Calculated properties

Crystal & Symmetry & Theory & Remark & Formation energy per atom [eV per atom] \\
\hline
tetragonal LiPtH & P4/mmm & RPA@r2SCAN & - & -0.3 \\
rhombohedral BaCaBiAsO$_{6}$ & R3 & DFT-r2SCAN & - & -2.1 \\
RbBaF3 & R3c & PET-MAD-S 1.6 (machine-learned potential) & - & -3.6 \\
InAl4P4N & R3m & vdW-DF-C09 & doubtful: it includes the strain energy of another functional's geometry & -0.5 \\
rhombohedral Sc$_{2}$AlGaN$_{4}$ & R3m & DFT-r2SCAN & - & -1.4 \\
La2RuZn3 & R-3m & SevenNet-0 (machine-learned potential) & doubtful: it relaxed to a cell whose proportions differ from the given one's by over 8% & -0.3 \\
hexagonal Hf$_{4}$AuC$_{2}$As & P$\bar{6}$m2 & r2SCAN-L & - & -0.9 \\
trigonal Mg$_{2}$SeTe & P3m1 & PET-OMAD-S (machine-learned potential) & - & -1.0 \\
monoclinic MgTiF$_{6}$ & C2/m & PET-MAD-S 1.6 (machine-learned potential) & - & -3.8 \\
tetragonal YScIn$_{2}$N$_{4}$ & P4mm & DFT-PBEsol & - & -0.9 \\
orthorhombic MoCoRh$_{5}$Ga & Pmmm & DFT (LDA) & doubtful: it includes the strain energy of another functional's geometry & -0.3 \\
tetragonal Sn$_{5}$C$_{4}$Ge & I$\bar{4}$ & DFT (LDA) & - & 0.8 \\
monoclinic Bi$_{2}$P$_{2}$Te$_{4}$I$_{3}$Br & Cm & rVV10 & - & -0.3 \\
rhombohedral IrRh$_{3}$P$_{4}$S$_{4}$ & R3 & DFT-r2SCAN & - & -0.9 \\
hexagonal Sc$_{2}$MoB$_{6}$ & P6/mmm & DFT-r2SCAN & - & -0.8 \\
monoclinic NaLi$_{3}$Be$_{2}$S$_{4}$ & Cm & DFT-HSE06 & - & -1.3 \\
CuZn2Ga & P63/mmc & r2SCAN+SOC & - & 0.0 \\
RuGe2 & I4/mcm & PET-OMat-S (machine-learned potential) & - & -0.1 \\
monoclinic Mg$_{3}$Pt$_{6}$CoNi$_{2}$ & C2/m & SOGGA & - & -0.4 \\
Dy2CuAu & Fm-3m & DFT-PBEsol & - & -0.5 \\
tetragonal TaCuZn$_{2}$ & P4mm & DFT-HSE06 & - & 0.0 \\
tetragonal Zr$_{3}$HfCN$_{3}$ & P4mm & DFT-PBEsol & - & -1.7 \\
tetragonal Ca$_{2}$HgP$_{2}$ & I4/mmm & DFT-HSE06 & - & -0.9 \\
tetragonal Co$_{2}$Pt$_{2}$IrAl & P4mm & MACE-MPA-0 (machine-learned potential) & - & -0.2 \\